## a-GaZnO (Ga:Zn = 5:1), Ga atom (neighbours O at 1.85, 1.85, 1.86 and 1.87 Å; nearest metal Ga at 3.06 Å; 4.67 Å from the defect) at an O vacancy with one H 2.3 Å away (charge 0; as H on metal; the missing O was bonded to 3 Ga; the metals nearest to the vacant site are Ga at 1.8 Å, Ga at 2.0 Å, Ga at 2.2 Å, Ga at 3.1 Å and Zn at 3.4 Å)
DFT (r2SCAN) results
remark: not checked against measurements; a learned potential made the glass; this method's Ga and In couplings were 30 to 70% too small in two measured radicals; the isotropic part lacks core polarization; this form is never the stable one in HSE06
isotropic ⁶⁹Ga hyperfine coupling: 58.3 MHz
principal ⁶⁹Ga hyperfine value (smallest in size): 55.9 MHz
principal ⁶⁹Ga hyperfine value (middle in size): 56.4 MHz
principal ⁶⁹Ga hyperfine value (largest in size): 62.8 MHz

## amorphous 10:1:1 indium-gallium-zinc oxide, In atom (with a share of the trapped electrons; neighbours O at 2.14, 2.14, 2.17 and 2.20 Å; nearest metal Ga at 2.76 Å; 1.41 Å from the defect) at an O vacancy (charge 0; the missing O was bonded to 2 In, 1 Ga and 1 Zn; nearest metals In at 1.4 Å, Ga at 1.7 Å, In at 2.5 Å, Zn at 2.6 Å and In at 3.5 Å)
LAK on r2SCAN geometries results
remark: such values missed their lab check, which had only other elements; a learned potential made the glass; the sign means little, as η is near 1
quadrupole coupling C_Q of ¹¹⁵In: -60 MHz
field-gradient asymmetry η: 0.94

## Ge(111), with one H on each top Ge atom, etch step (*Ge)3GeH + Cl2(g) → (*Ge)2GeHCl + *GeCl (Cl2 breaking the Ge-Ge back bond), 1.25 nm² cell
r2SCAN+rVV10 results
remark: not checked against measurements; a ligand bridges two atoms, which the equation doesn't show; other bonds change too
reaction energy (from the separated reactants to the product): -0.72 eV

## a-InZnO (In:Zn = 5:1), O atom (neighbours In at 2.11 Å (which has 5 O), In at 2.14 Å (5 O), In at 2.20 Å (5 O); 3.22 Å from the defect) at an O vacancy (charge +2; the missing O was bonded to 3 In; nearest metals In at 2.3 Å, In at 2.5 Å, In at 3.0 Å, In at 3.6 Å and In at 3.7 Å), 1 eV broadening, energy scale calibrated to ZnO's measured peak
r2SCAN with a full core hole results
remark: such values missed their lab check; a learned potential made the glass; includes a lasting rearrangement of the glass
onset of the O K-edge absorption (where the cross-section reaches 0.25 Mb): 530.92 eV
centroid of the O K-edge absorption (over 528 to 548 eV): 538.04 eV
peak energy of the O K-edge absorption (1st of 5 peaks): 532.0 eV
peak energy of the O K-edge absorption (2nd of 5 peaks): 533.5 eV
peak energy of the O K-edge absorption (3rd of 5 peaks): 535.5 eV
peak energy of the O K-edge absorption (4th of 5 peaks): 537.1 eV